Computed values

[DFT (r2SCAN)] antipolar orthorhombic (Pbca) ZrO2 with Sr on 3.12% of the cation sites and compensating vacancies on 1.56% of the O sites, clamped to the polar phase's (111) plane at -2% biaxial strain, in its own lowest orientation, one quasi-random Zr31SrO63 cell (remark: not checked against measurements): energy above the polar Pca2_1 film = -18.9 meV per formula unit
[ωB97M-V//ωB97X-D3(BJ)] the gas-phase dissociation SiCl3(OMe) → SiCl2(OMe) + Cl (remark: not checked against measurements): ΔE_diss(0 K) = 4.89 eV
[HSE06 on r2SCAN+rVV10 geometries] wurtzite GaN with Gd on 8.33% of the cation sites, (0001) film at +2% biaxial strain, one quasi-random Ga44Gd4N48 cell, lowest unconstrained path found for polarization reversal in 48 formula units (remark: 4f levels left out): computed E_gap (at the transition state) = 2.69 eV
[one-shot HSE06 on r2SCAN+rVV10 orbitals and geometries] slab model of the orthorhombic Pbcn ZrO2 (100) surface (free-standing, 6 cation layers), indexed in a 5.0 × 5.6 × 5.2 Å basis, double-sided H2O adsorption, 1 per side per 29 Å² cell (remark: not checked against measurements; the Pbcn crystal isn't quite a minimum; sensitive to the arrangement of H): ionisation energy minus that of the adsorbate-free film (taken from the bulk valence band edge, mean of both sides) = -0.93 eV